Simulation summary

formula	system	functional	remark	result
hydrolytic Si–F bond cleavage by aqueous acid (H3O⁺) in the Si(SiH3)3–F cluster model of halogen-etched Si	with 4 extra explicit water molecules and 1 M etchant, via an associative route	LC-ωPBE-D3(BJ)/SMD//B3LYP-D4	this method missed its lab check; rough, as its top isn't a saddle; probably too high, as the hydronium must stay beside the bond	maximum Gibbs energy rise from the reactants or any minimum to a later transition state at 25 °C 70.3 kJ/mol; lg(k/s⁻¹) per bond from Eyring theory at 25 °C and c(etchant) = 1 mol/L 0.5
Si-H bond scission in Si(SiH3)2(OH)-H by OH⁻ and N(CH3)4⁺ in aqueous solution (model of silicon)	3 extra explicit H2O, [preassociated etchant] = 1 M, associative mechanism	ωB97M-V/SMD//B3LYP-D4	this method missed its lab check; rough, as its top isn't a saddle	maximum Gibbs energy rise from the reactants or any minimum to a later transition state at 25 °C 59.6 kJ/mol; common logarithm of the transition-state theory (TST) rate per bond per second with 1 molar pre-associated etchant at 25 °C 2.4
the aqueous cleavage of the Si-N bond of SiF3-N(CH3)SiH3 (a cluster model of SiCN) by OH⁻	3 further explicit waters, etchant at 1 mol/L, associative path	PBE0-D3(BJ)/SMD//B3LYP-D4	this method missed its lab check; ωB97M-V's Si-N barriers are far below those from measured etch rates	maximum Gibbs energy rise from the reactants or any minimum to a later transition state at 25 °C 42.0 kJ/mol; lg(k/s⁻¹) per bond from Eyring theory at 25 °C and c(etchant) = 1 mol/L 5.4
Nb-N cleavage by F⁻(aq) in NbO(OH)2-NHNbO(OH)2 (oxidized Nb nitride surface, cluster model)	extra explicit waters: 3, etchant: 1 M, path: new group binds to the metal first	r²SCAN-D4/SMD//B3LYP-D4	this method missed its lab check; the metal has fewer neighbors than in many solids, so may react far more easily than its film; the metal may hold too few waters; ωB97M-V's barriers on metals are below measured ones; forms with a further bridge, which can be much lower, were left out	maximum Gibbs energy rise from the reactants or any minimum to a later transition state at 25 °C 26.5 kJ/mol; lg(k/s⁻¹) per bond from Eyring theory at 25 °C and c(etchant) = 1 mol/L 8.2